Compound, Symmetry, Case, Functional, Remark, Result
V2WO5N, "Cm, No. 8", middle pair, r2SCAN, -, unit-cell edge length a 6.693 Å; lattice parameter b 6.490 Å; lattice parameter c 8.829 Å; shortest N–N distance 4.077 Å
K2Li2SnTe4 (potassium lithium tin telluride), "Fmm2, No. 42", -, PBEsol, -, unit-cell edge length a 12.17 Å; lattice parameter b 12.26 Å; lattice parameter c 7.396 Å; crystallographic density Dx 4.340 g/cm³; average nearest-neighbor distance ⟨dNN⟩ 2.934 Å; shortest interatomic distance 2.746 Å
spinel GeCu2O4, I41/amd, "Mn substituting for Cu, 1 in 8", r2SCAN, not the ground state, unit-cell edge length a 5.606 Å; lattice parameter c 9.577 Å; average distance from the dopant site to its 4 nearest neighbors 1.911 Å; change in average atomic volume -0.295 %
alpha-Ga2O3, "R-3c, No. 167", "Hf atom occupying a Ga lattice site (Hf_Ga), 3.57% Hf-doped", r2SCAN, -, unit-cell edge length a 5.021 Å; lattice parameter c 13.53 Å; average distance from the dopant site to its 6 nearest neighbors 2.076 Å; change in average atomic volume 2.135 %
ZnHfN2, P3m1, "P substituting for N (6-fold site), 1 in 18", r2SCAN, -, unit-cell edge length a 3.278 Å; lattice parameter c 5.318 Å; average distance from the dopant site to its 6 nearest neighbors 2.453 Å; change in average atomic volume 2.697 %
HfTaAl4, F-43m, "Ti substituting for Hf, 1 in 4", r2SCAN, -, unit-cell edge length a 7.282 Å; average distance from the dopant site to its 16 nearest neighbors 3.039 Å; change in average atomic volume -0.938 %
Hf-Co-Al compound HfCoAl, "P31m, No. 157", "Zn atom occupying a Co lattice site (Zn_Co) (9-fold site), site fraction 1/9", r2SCAN, -, unit-cell edge length a 6.855 Å; lattice parameter c 3.399 Å; average distance from the dopant site to its 9 nearest neighbors 2.729 Å; change in average atomic volume 1.422 %
Pd-Au-In-Sn compound PdAu4InSn2, "Pm, No. 6", -, PBEsol, -, unit-cell edge length a 4.984 Å; lattice parameter b 5.139 Å; lattice parameter c 5.952 Å
W-Rh compound W3Rh5, "Amm2, No. 38", -, r2SCAN, -, unit-cell edge length a 4.389 Å; lattice parameter b 5.466 Å; lattice parameter c 9.568 Å
Hf-Fe-Cu compound Hf3Fe2Cu, "P4/mmm, No. 123", "Pt atom occupying a Fe lattice site (Pt_Fe), site fraction 1/8", PBEsol, -, unit-cell edge length a 3.126 Å; lattice parameter c 9.615 Å; average distance from the dopant site to its 8 nearest neighbors 2.762 Å; change in average atomic volume 1.874 %
Na2TcI6 (sodium technetium iodide), "R-3, No. 148", "Te atom occupying an I lattice site (Te_I), site fraction 1/24", r2SCAN+rVV10, -, unit-cell edge length a 7.538 Å; lattice parameter c 18.66 Å; average distance from the dopant site to its 3 nearest neighbors 3.149 Å; change in average atomic volume -0.056 %
CoAsS, Pca21, "Si substituting for As, 1 in 8", r2SCAN, -, unit-cell edge length a 5.548 Å; lattice parameter b 5.561 Å; lattice parameter c 5.543 Å; average distance from the dopant site to its 4 nearest neighbors 2.317 Å; change in average atomic volume -0.548 %
Fe-Pt-Ni compound Fe3PtNi3, "I4mm, No. 107", -, r2SCAN, -, unit-cell edge length a 2.673 Å; lattice parameter c 23.49 Å; crystallographic density Dx 10.66 g/cm³; average nearest-neighbor distance ⟨dNN⟩ 2.485 Å; shortest interatomic distance 2.420 Å
Cd4Se3Te, "R3m, No. 160", "Br atom occupying a Se lattice site (Br_Se) (site 3 of 3), site fraction 1/12", r2SCAN, -, unit-cell edge length a 4.447 Å; lattice parameter c 43.40 Å; average distance from the dopant site to its 4 nearest neighbors 2.927 Å; change in average atomic volume 1.983 %
Ti4Mn3Fe, P4/mmm, "Zr substituting for Ti (next to 8 Mn), 1 in 16", r2SCAN, doubtful, unit-cell edge length a 3.031 Å; lattice parameter c 12.14 Å; average distance from the dopant site to its 8 nearest neighbors 2.700 Å; change in average atomic volume 2.861 %
ThFeH6 (thorium iron hydride), "R-3m, No. 166", "U atom occupying a Th lattice site (U_Th), site fraction 1/4", PBEsol, -, unit-cell edge length a 4.336 Å; lattice parameter c 10.69 Å; average distance from the dopant site to its 12 nearest neighbors 2.330 Å; change in average atomic volume -2.248 %